Computed values

compound  space group  functional  remark  energy of mixing from TiO2 and SiO2 in the P42/mnm structure [meV/atom]
TiSi3O8  Immm  vdW-DF2  doubtful: it includes the strain energy of another functional's geometry  66.20